Task: estimate the LDA on r²SCAN+rVV10 geometries result for a substrate-free (0001) slab of 6 cation planes cut from hexagonal La$_{2}$O$_{3}$ (space group P-3m1) (indexed on a 3.9 × 3.9 × 6.1 Å cell, 2×2 cell, bare, doped with 2 N for O and 1 O vacancy per 53 Å² cell, dopants in the outermost cation layer) (remark: not checked against measurements).
Answer: energy of solution of nitrogen from NH$_{3}$, releasing H$_{2}$O 3.575 eV per N and doping-induced change in the vacuum level difference (dopant-side surface minus opposite surface) -0.25 eV

Q: What does r²SCAN on r²SCAN+rVV10 geometries give for a slab model of the monoclinic ZrO$_{2}$ (-111) surface (P21/c, free-standing, 6 cation layers) (bare, doped with 1 N for O and 1 F for O per 44 Å² cell, dopants in the middle layers) (remark: not checked against measurements)?
A: The nitrogen dissolution energy (HF + NH$_{3}$ in, H$_{2}$O out) is 1.644 eV per N and the magnitude of the dopant-induced change in the vacuum potential step across the slab is 0.11 eV.

Task: estimate the one-shot HSE06 on r²SCAN+rVV10 orbitals and geometries result for a (0001) slab in vacuum with 7 cation layers cleaved from bulk wurtzite ZnO (space group P6_3mc) (2×2 cell, with 2 × (OH⁻ added on the positive face and H⁺ added on the negative face), doped with 2 N for O and 1 O vacancy per 36 Å² cell, dopants in the outermost cation layer at the polarization's positive face) (remark: not checked against measurements).
Answer: energy of solution of nitrogen from NH$_{3}$, releasing H$_{2}$O 1.054 eV per N